DFT results

With MACE-MPA-0 (machine-learned potential), we obtain for Ag2TlBSe4 (I-4) a lowest q = 0 optical phonon frequency ν_opt (minus sign if imaginary) of 31.62 1/cm.

Calculations on W2IrPt (P4/mmm) with PET-OMat-S (machine-learned potential) yield a lowest q = 0 optical phonon frequency ν_opt (minus sign if imaginary) of 91.23 1/cm.

Calculations on In2CuGa3O6 (C2/m) (-1.5% biaxial strain in the (001) plane) with DFT (r2SCAN) yield a lowest q = 0 optical phonon frequency ν_opt (minus sign if imaginary) of 49.56 1/cm.

With DFT (r2SCAN), we obtain for Cd4ZnTe5 (R3m) a lowest q = 0 optical phonon frequency ν_opt (minus sign if imaginary) of 21.71 1/cm, a mean phonon thermal conductivity κph at a temperature of 300 K of 4.023 W/(m·K), a phonon thermal conductivity perpendicular to the c-axis at 300 K of 4.068 W/(m·K) and a direction-averaged lattice contribution to the thermal conductivity at 300 K with every element isotopically pure of 4.084 W/(m·K).

Calculations on Zn2Ag2Al (I4/mmm) with PET-MAD-S 1.6 (machine-learned potential) yield a lowest q = 0 optical phonon frequency ν_opt (minus sign if imaginary) of 57.02 1/cm.

Calculations on Cs3NaMoWO8 (P3m1) with hybrid DFT (HSE06) yield a lowest q = 0 optical phonon frequency ν_opt (minus sign if imaginary) of 27.01 1/cm.

Calculations on KSnH (Ama2) (under biaxial strain of -2% in the (001) plane) with DFT (LDA) yield a lowest q = 0 optical phonon frequency ν_opt (minus sign if imaginary) of 41.70 1/cm.

With r2SCAN+D3(BJ), we obtain for hcp argon (external pressure of 4 GPa) (remark: doubtful: two programs disagree under rVV10) a lowest q = 0 optical phonon frequency ν_opt (minus sign if imaginary) of 71.90 1/cm.

Calculations on Ca2O2Cl3 (C2/m) (-3% strain along [100], no Poisson relaxation) with DFT (r2SCAN) yield a lowest q = 0 optical phonon frequency ν_opt (minus sign if imaginary) of 99.06 1/cm.

With DFT (r2SCAN), we obtain for CuAuIn (Imma) a lowest q = 0 optical phonon frequency ν_opt (minus sign if imaginary) of -27.27 1/cm.

With DFT (PBEsol), we obtain for trinickel aluminide (Fm-3m) a lowest q = 0 optical phonon frequency ν_opt (minus sign if imaginary) of 189.0 1/cm.

Calculations on TiAgCu4 (F-43m) (shear strain of +3% between the [001] and [110] directions) with EAM (force field) yield a lowest q = 0 optical phonon frequency ν_opt (minus sign if imaginary) of 52.15 1/cm.

Calculations on MnFe2Ni (R-3m) with MEAM (force field) yield a lowest q = 0 optical phonon frequency ν_opt (minus sign if imaginary) of 78.97 1/cm.

Calculations on Mg2SbN (R-3m) with DFT (r2SCAN) yield a lowest q = 0 optical phonon frequency ν_opt (minus sign if imaginary) of 52.53 1/cm.

With DFT (r2SCAN), we obtain for Zn3MoO6 (R3) (under biaxial strain of +2% in the (0001) plane) a lowest q = 0 optical phonon frequency ν_opt (minus sign if imaginary) of 62.72 1/cm, an average electronic part of the relative permittivity of 4.805, a static refractive index n(0) averaged over directions of 2.192 and a Δn (ne − no) of -0.205.

With DFT (PBEsol), we obtain for Ba2TiSnO6 (C2/m) (at the lattice parameters of Ba2PbSnO6) (remark: doubtful: two programs disagree under PBEsol) a lowest q = 0 optical phonon frequency ν_opt (minus sign if imaginary) of 15.51 1/cm.